DFT results

Task: estimate the DFT-HSE06 result for Nb2Ru (space group P-3m1).
Answer: formation enthalpy -0.38 eV atom⁻¹

Q: What does DFT-HSE06 give for ordered Ge0.5Si0.5O2 (space group Cmmm)?
A: The theoretical density is 5.369 g/cm³, the average nearest-neighbour interatomic distance is 1.800 angstrom, the cell parameter a is 6.039 angstrom, the unit cell dimension b is 6.107 angstrom, the cell parameter along the c axis is 2.763 angstrom and the average distance from the Ge site to its 6 nearest neighbors is 1.870 angstrom.

Task: estimate the PET-OMat-S (machine-learned potential) result for Hf2TiNb3C2 (space group P3m1) (remark: without LO-TO splitting).
Answer: highest-frequency Γ mode without LO–TO splitting 587 cm-1

Task: estimate the DFT-r2SCAN result for VPd6Au2 (space group C2/m).
Answer: shortest V–X distance (X in the first shell) 2.717 angstrom and maximum distance from V to its first-shell neighbors 2.796 angstrom

Q: What does PET-MAD-S 1.6 (machine-learned potential) give for SrNiS3 (space group P6_3/mmc) (remark: without LO-TO splitting)?
A: The highest-frequency Γ mode without LO–TO splitting is 377 cm-1.

Task: estimate the mTASK result for BeMg3S4 (space group I-42m) (same cell size and shape as BeCd3S4).
Answer: direction-averaged hole mass m_h (harmonic mean) 0.840 m_e

Task: estimate the MACE-MPA-0 (machine-learned potential) result for Hg3Zn3SSe5 (space group P3m1) (biaxially strained by +3.6% in the (0001) plane).
Answer: elastic strain energy 17.53 meV atom⁻¹ and average in-plane normal stress (+ tensile, − compressive) 2.816 GPa

Q: What does DFT-HSE06 give for WCu6Ti5 (space group Cmmm)?
A: The computed energy gap is 0.00 eV.

Q: What does rVV10 give for TiWAl10 (space group P312) (remark: doubtful)?
A: The magnetization M is 0.02 μB/atom.

Task: estimate the DFT-PBEsol result for InAu2Sb (space group P2_1/m) (60% unlike-species pairs, P21/m ordering) (remark: doubtful).
Answer: relative energy E_rel (reference: Pm ordering) 5.049 meV atom⁻¹

Task: estimate the AM05 result for Ni3Au (space group P6_3/mmc).
Answer: magnetization M 0.37 μB/atom
When Ni0.75Au0.25 (alloy, Fm-3m) is measured, the saturation moment per atom is 0.32 μB (quenched solid solution, from saturation magnetisation extrapolated to 0 K).

Task: estimate the MACE-MPA-0 (machine-learned potential) result for Ru2Rh4Ni5 (space group P-1).
Answer: formation enthalpy 0.07 eV atom⁻¹